DFT results

rev-vdW-DF2//r2SCAN+rVV10 gives the reaction In-O-H* + ZnEt2 → In-O-ZnEt* + C2H6 (next cycle's ligand exchange; following O-H* + InMe3 → O-InMe2* + CH4 and then O-InMe2* + H2O → O-InMe(OH)* + CH4 and then O-InMe(OH)* + H2O → O-In(OH)2* + CH4; the grafted In is bonded to one O and one OH of the surface) on OH-terminated α-cristobalite SiO2(101) with 4.9 OH nm⁻² as single silanols (simulation cell of area 1.63 nm²) (remark: r2SCAN+rVV10 missed its lab check on barriers; the starting surface has a lower form) a barrier height ΔE‡ referenced to the adsorbed reactant state of 0.68 eV, a ΔE‡ relative to separated reactants of 0.13 eV and an effective activation barrier E_eff (maximum height of any state above any preceding state, desorption included) of 0.68 eV.
RPBE//r2SCAN+rVV10 gives the etch step H2O2(g) → H2O (near the surface, with no covalent bond to it) + O (on the site's own Si and its neighbour Si), with the surface's Si-Si (the named bond) parted (the first reaction of H2O2 near the Si-Si chain bond of (*Si)(*SiH)2SiF) on Si(110):H (1 H per top Si) (in-plane cell area of 1.25 nm²) (remark: r2SCAN+rVV10 missed its lab check on barriers; another bond may react more easily) a ΔE‡ relative to the adsorbed reactants of 0.63 eV, an E(TS) − E(separated reactants) of 0.72 eV, an E_a,rev of 4.91 eV and an overall barrier height (largest energy of any state relative to any preceding state) of 0.72 eV.